Calculated properties

Task: estimate the MEAM (force field) result for titanium nitride (ε_biax = +1.5% in the (001) plane) (remark: without LO-TO splitting).
Answer: highest Γ-point phonon frequency 509 cm^-1

Q: What does PET-OMat-S (machine-learned potential) give for Nb2WMoO8 [Cmm2] (remark: doubtful: it relaxed to a cell whose proportions differ from the given one's by over 8%)?
A: The average volume per atom is 12.6 A^3/atom.